Simulation summary

| crystal | symmetry | system | method | remark | electron affinity χ [eV] | measured |
|---|---|---|---|---|---|---|
| Cd$_5$SeTe$_4$(11$\bar{2}$0) slab | R3m | slab thickness = 9.1 Å | GGA-PBEsol | - | 4.00 | - |
| Al$_4$Te$_2$SeS | - | isolated sheet | GGA-PBEsol | doubtful | 3.83 | - |
| TiO2 | P3121 | (10-11) surface, 7.8 Å film | GGA-PBEsol | - | 4.50 | TiO2 (rutile, P42/mnm): electron affinity 3.9 eV (approximate) |
| galena (PbS) | Fm-3m | (110) surface, 4.2 Å film | HSE06 | - | 2.83 | PbS (Fm-3m): electron affinity 4.6 eV (300 K) |